neighbouring pair of P_Se substitutions in the same Se sublayer of a free-standing 2H-WSe2 monolayer / HSE (remark: such values missed their lab check) / transition level above valence band (0/-1) 0.59 eV / transition level below conduction band (0/-1) 1.49 eV / transition level relative to the vacuum level (0/-1) -4.89 eV / transition level above valence band (-1/-2) 1.52 eV / transition level below conduction band (-1/-2) 0.56 eV / transition level relative to the vacuum level (-1/-2) -3.96 eV
GaAs (gallium monoarsenide), As–Mg defect pair (AsGa–MgGa), lowest-energy configuration for each charge state / DD-r2SCAN / transition level above valence band (+1/0) 0.65 eV / pressure coefficient of the transition level's height above the valence band (+1/0) 16 meV/GPa / pressure coefficient of the transition level's depth below the conduction band (+1/0) 98 meV/GPa
tetragonal lead(II) titanate, Bi-on-Ti substitution (BiTi) / DD-RSH-CAM (remark: spin-orbit coupling matters here, and is left out; this method missed its lab check) / transition level above valence band (+1/-1) 1.19 eV / transition level below conduction band (+1/-1) 2.67 eV
Aurivillius-phase SrBi2Ta2O9 (space group Cmc21), Er on Sr's site / DD-RSH-CAM + a hydrogenic model with r2SCAN's band mass (remark: this method missed its lab check; 4f levels left out) / transition level above valence band (+1/0) 4.43 eV / transition level below conduction band (+1/0) 0.00 eV
zinc-blende GaSb (space group F-43m), Sb on Ga's site, net spin 1 μB at charge +1 and 0 μB at charge 0 / HSE / transition level above valence band (+1/0) 0.66 eV / transition level below conduction band (+1/0) 0.10 eV
corundum (aluminum(III) oxide), La–O defect pair (La_Al–O_i), lowest-energy configuration for each charge state / r²SCAN (remark: not checked against measurements) / transition level above valence band (+1/0) 0.78 eV / pressure coefficient of the transition level's height above the valence band (+1/0) -2 meV/GPa / pressure coefficient of the transition level's depth below the conduction band (+1/0) 51 meV/GPa
tetragonal MgSe2Zn (space group P-4m2), Te-on-Se substitution (TeSe), chemically ordered alloy / DD-RSH-CAM / transition level above valence band (+2/0) 0.40 eV / transition level below conduction band (+2/0) 3.35 eV
cubic Al3InP4 (space group P-43m), Ta-on-Al substitution (TaAl), chemically ordered alloy / G₀W₀@r2SCAN + r2SCAN relaxation energies (remark: spin-orbit coupling matters here, and is left out; less sure for a partly filled d or f shell; the host's gap may be too narrow; not converged with the cell's size; not checked against measurements) / transition level above valence band (+2/+1) 0.86 eV
YAG (Y3Al5O12) (space group Ia-3d), Rh on Al's site, on the 16a site with 6 O neighbours at a mean 1.92 Å / DD-RSH-CAM (remark: less sure for a partly filled d or f shell; the host's gap may be too wide) / transition level above valence band (+2/+1) 1.30 eV / transition level below conduction band (+2/+1) 6.78 eV / transition level above valence band (+1/0) 2.69 eV / transition level below conduction band (+1/0) 5.38 eV / transition level above valence band (0/-1) 5.88 eV / transition level below conduction band (0/-1) 2.20 eV
wurtzite cadmium(II) selenide (space group P63mc), Pb-on-Cd substitution (PbCd) / r2SCAN+rVV10 with HSE06 band edges (remark: spin-orbit coupling matters here, and is left out; a charge may not be stable) / transition level above valence band (+2/+1) 0.16 eV / transition level below conduction band (+2/+1) 1.43 eV
ZnSe (zinc monoselenide), Fe-on-Zn substitution (FeZn), lowest-energy configuration for each charge state / DD-r2SCAN (remark: not checked against measurements) / transition level above valence band (+1/0) 0.58 eV / pressure coefficient of the transition level's height above the valence band (+1/0) -12 meV/GPa / pressure coefficient of the transition level's depth below the conduction band (+1/0) 82 meV/GPa; vs experiment: ZnSe (F-43m): defect level above the valence band = 1.25 eV (for Fe, single donor (0/+))
tetragonal hafnium(IV) oxide, Cd-on-Hf substitution (CdHf) / r2SCAN with HSE06 band edges (remark: the host's gap may be too narrow; the carriers probably lie mostly on the host's atoms) / transition level above valence band (0/-2) 1.42 eV / transition level below conduction band (0/-2) 4.94 eV
rhombohedral LaAlO3 (space group R-3c), Nb on La's site / G₀W₀@r2SCAN + r2SCAN relaxation energies (remark: less sure for a partly filled d or f shell; r2SCAN misplaces the host's 4f levels; the host's gap may be too narrow; not converged with the cell's size; not checked against measurements) / transition level above valence band (+2/+1) 2.80 eV
monoclinic B4C (tetraboron carbide) (space group Cm), interstitial Mn (Mn_i) / HSE (remark: a lower state may be missing; less sure for a partly filled d or f shell; the host's gap may be too narrow; this method missed its lab check) / transition level above valence band (-1/-2) 3.46 eV / transition level below conduction band (-1/-2) 0.35 eV
an adatom of F on free-standing monolayer GeSe (puckered) / dielectric-dependent range-separated hybrid r2SCAN (remark: one charge is never the lowest in HSE06 (negative U); such values missed their lab check) / transition level above valence band (+1/0) 1.14 eV / transition level below conduction band (+1/0) 1.52 eV / transition level relative to the vacuum level (+1/0) -4.38 eV / transition level above valence band (0/-1) 0.94 eV / transition level below conduction band (0/-1) 1.72 eV / transition level relative to the vacuum level (0/-1) -4.58 eV
cubic perovskite strontium titanium trioxide, Gd-on-Ti substitution (GdTi) / DD-RSH-CAM (remark: this method missed its lab check; 4f levels left out) / transition level above valence band (+1/-1) 1.19 eV / transition level below conduction band (+1/-1) 3.08 eV
MgZnO2 (space group Pmc21), Ru on Mg's site, an ordered alloy / r2SCAN with HSE06 band edges (remark: less sure for a partly filled d or f shell; the host's gap may be too narrow) / transition level above valence band (+2/+1) 1.70 eV / transition level below conduction band (+2/+1) 2.16 eV / transition level above valence band (+1/0) 2.94 eV / transition level below conduction band (+1/0) 0.92 eV
cubic AlAs8Ga7 (space group F-43m), Re-on-Ga substitution (ReGa), chemically ordered alloy, 4a site, 4 As neighbors, mean bond length 2.46 Å / DD-RSH-CAM (remark: spin-orbit coupling matters here, and is left out; less sure for a partly filled d or f shell) / transition level above valence band (+1/0) 0.35 eV / transition level below conduction band (+1/0) 1.36 eV
cubic MgSe4Zn3 (space group P-43m), interstitial Ta (Ta_i), chemically ordered alloy / r2SCAN with HSE06 band edges (remark: a lower state may be missing; spin-orbit coupling matters here, and is left out; less sure for a partly filled d or f shell; the host's gap may be too narrow) / transition level above valence band (+2/+1) 1.96 eV / transition level below conduction band (+2/+1) 0.68 eV / transition level above valence band (+1/-1) 2.48 eV / transition level below conduction band (+1/-1) 0.15 eV
ceria (ceric oxide) (space group Fm-3m), Sr-on-Ce substitution (SrCe) / DD-RSH-CAM (remark: r2SCAN misplaces the host's 4f levels) / transition level above valence band (+2/0) 1.48 eV / transition level below conduction band (+2/0) 3.66 eV / transition level above valence band (0/-2) 1.71 eV / transition level below conduction band (0/-2) 3.42 eV
Si replacing one Sn atom in isolated 1L puckered SnS / dielectric-dependent range-separated hybrid r2SCAN (remark: the same atoms are lower as another defect; such values missed their lab check) / transition level above valence band (+2/+1) 0.50 eV / transition level below conduction band (+2/+1) 2.59 eV / transition level relative to the vacuum level (+2/+1) -5.18 eV / transition level above valence band (+1/0) 1.10 eV / transition level below conduction band (+1/0) 1.98 eV / transition level relative to the vacuum level (+1/0) -4.57 eV
F-on-S substitutional defect in suspended monolayer 2H-MoS2 subjected to 4% equibiaxial tension / rev-vdW-DF2 (remark: such values missed their lab check) / transition level above valence band (+1/0) 0.39 eV / transition level below conduction band (+1/0) 0.51 eV / transition level relative to the vacuum level (+1/0) -5.55 eV
GaAl3P4 (space group P-43m), Sb on Ga's site, an ordered alloy / r2SCAN with HSE06 band edges / transition level above valence band (+2/+1) 1.09 eV / transition level below conduction band (+2/+1) 1.22 eV / transition level above valence band (+1/0) 1.56 eV / transition level below conduction band (+1/0) 0.74 eV
tetragonal AlInP2 (space group P-4m2), As-on-In substitution (AsIn) / r2SCAN with HSE06 band edges (remark: a charge may not be stable) / transition level above valence band (0/-1) 2.12 eV / transition level below conduction band (0/-1) 0.15 eV / transition level above valence band (-1/-2) 2.19 eV / transition level below conduction band (-1/-2) 0.07 eV
Ta3N5 (space group Cmcm), B on N's site, on the 4c site with 4 Ta neighbours at a mean 2.14 Å / HSE / transition level above valence band (+4/+2) 1.96 eV / transition level below conduction band (+4/+2) 0.31 eV
cubic lanthanum sesquioxide (space group Ia-3), interstitial Au (Au_i) / DD-RSH-CAM (remark: a lower state may be missing; spin-orbit coupling matters here, and is left out; the carriers may be the host's own; less sure for a partly filled d or f shell; r2SCAN misplaces the host's 4f levels; the host's gap may be too wide; the guest may have taken a host atom's site; this method missed its lab check) / transition level above valence band (+1/-1) 4.06 eV / transition level below conduction band (+1/-1) 2.16 eV
cubic Al4AsSb3 (space group P-43m), Mg-on-Al substitution (MgAl), chemically ordered alloy / HSE (remark: spin-orbit coupling matters here, and is left out; may be too deep; not checked against measurements) / transition level above valence band (0/-1) 0.24 eV / transition level below conduction band (0/-1) 1.19 eV
rutile magnesium difluoride, Br-on-F substitution (BrF) / HSE (remark: the host's gap may be too narrow) / transition level above valence band (+2/+1) 1.96 eV / transition level below conduction band (+2/+1) 7.51 eV / transition level above valence band (+1/0) 2.31 eV / transition level below conduction band (+1/0) 7.15 eV
rutile titanium(IV) oxide, Mn-on-Ti substitution (MnTi), spin-polarized, total moment 4 μB at charge state +1 and 3 μB at charge state 0 / DD-r2SCAN (remark: the same atoms are lower as another defect; depends on the cell's size; the host itself traps this carrier about as well) / transition level above valence band (+1/0) 0.36 eV / transition level below conduction band (+1/0) 3.11 eV
Si (elemental silicon), Ge–Cu defect pair (Ge_Si–Cu_i), spin-polarized, total moment 0 μB at charge state +1 and 1 μB at charge state 0 / r²SCAN (remark: depends on the cell's size; this method missed its lab check) / transition level above valence band (+1/0) 0.67 eV / transition level below conduction band (+1/0) 0.11 eV
HfSiO4 (space group I41/amd), P on Si's site next to Si on Hf's site, in its lowest form at each charge / r²SCAN (remark: its two charges lie on unlike sites or axes; not checked against measurements) / transition level above valence band (0/-1) 4.48 eV / pressure coefficient of the transition level's height above the valence band (0/-1) 55 meV/GPa / pressure coefficient of the transition level's depth below the conduction band (0/-1) -30 meV/GPa
cassiterite (tin(IV) oxide), Ca-on-Sn substitution (CaSn), spin-polarized, total moment 2 μB at charge state 0 and 1 μB at charge state -1 / r²SCAN (remark: the spin is unsure; this method missed its lab check) / transition level above valence band (0/-1) 0.06 eV / transition level below conduction band (0/-1) 1.71 eV